DFT-PBEsol run on ZrSi2CGe2 [Imm2], -3% biaxial strain in the (100) plane (remark: doubtful) finished: E(ε) − E(0) = 21.36 meV per atom
PET-OMAD-S (machine-learned potential) run on Sr4GeTeI2 [P2/m], +3% strain along [100], no Poisson relaxation finished: E(ε) − E(0) = 4.204 meV per atom, uniaxial stress σ (positive in tension) = 1.175 GPa
DFT-PBEsol run on MgHg4STe4 [I-4m2], ε_biax = -0.75% in the (001) plane finished: E(ε) − E(0) = 0.448 meV per atom, average in-plane stress (tensile positive) = -0.298 GPa
PET-OMat-S (machine-learned potential) run on Ga2PSb [P3m1], +0.5% strain applied along the [1-100] axis finished: E(ε) − E(0) = 0.173 meV per atom, uniaxial stress σ (positive in tension) = 0.418 GPa